monoclinic Sc6Te2Se (#12) by SG4 (remark: doubtful: it includes the strain energy of another functional's geometry) -> formation energy -0.96 eV atom⁻¹